We ran DFT-r2SCAN on Sc5IrGa4 [P4/mmm] and found that its bulk modulus B0 is 95 GPa.
We ran DFT-r2SCAN on V5CdK4O15Cl [#75] and found that its bulk modulus B0 is 38 GPa.
When intermetallic YNi2Cu3 [#191] is calculated with DFT-r2SCAN, the bulk modulus B0 is 141 GPa.
When MnBaAsF [#129] is calculated with DFT-r2SCAN, the bulk modulus B0 is 53 GPa.
When HfAg2Zn9 [R-3m] is calculated with DFT-r2SCAN, the bulk modulus B0 is 104 GPa.
We ran r²SCAN+rVV10 on Ba2AgAs [Fm-3m] and found that its bulk modulus B0 is 37 GPa.
We ran DFT-r2SCAN on Zr4AuC3 [P63/mmc] and found that its bulk modulus B0 is 180 GPa.
We ran DFT-r2SCAN on cobalt manganese ruthenium nitride (CoMn2RuN4) [#1] and found that its bulk modulus B0 is 119 GPa.
We ran DFT-r2SCAN on intermetallic TbMgSn [#139] and found that its bulk modulus B0 is 62 GPa.
When B2 ZnRh is calculated with DFT-r2SCAN, the bulk modulus B0 is 196 GPa.
When Ru2FeSi [P4/mmm] is calculated with DFT-r2SCAN, the bulk modulus B0 is 265 GPa.
When BiGaF6 [R-3] is calculated with DFT-r2SCAN, the bulk modulus B0 is 20 GPa.
We ran DFT-r2SCAN on Nb4KO5F [#123] and found that its bulk modulus B0 is 161 GPa.
When CaMg2AsP [P3m1] is calculated with DFT-r2SCAN, the bulk modulus B0 is 58 GPa.
When scandium ruthenium carbide (Sc2RuC2) [#127] is calculated with DFT-r2SCAN, the bulk modulus B0 is 212 GPa.
We ran r²SCAN+U on MnCr3P6O24 [#1] and found that its bulk modulus B0 is 66 GPa.
We ran DFT-r2SCAN on BaInSn3 [Cmcm] and found that its bulk modulus B0 is 42 GPa.
When BiAuO2 [C2/m] is calculated with DFT-r2SCAN, the bulk modulus B0 is 59 GPa.
When barium bismuth cobalt oxide (BaBiCoO4) [#2] is calculated with r²SCAN+U, the bulk modulus B0 is 30 GPa.
We ran DFT-r2SCAN on Sc4SiTe2S [#10] and found that its bulk modulus B0 is 77 GPa.
We ran DFT-r2SCAN on Li4Ge3SiO10 [#1] and found that its bulk modulus B0 is 62 GPa.
We ran r²SCAN+rVV10 on lanthanum iridium bromide (La3IrBr3) [#214] and found that its bulk modulus B0 is 33 GPa.
We ran DFT-r2SCAN on KVO2(IO3)2·H2O [#19] and found that its bulk modulus B0 is 26 GPa.
When intermetallic Sc3Pd2PtIn3 [#189] is calculated with DFT-r2SCAN, the bulk modulus B0 is 109 GPa.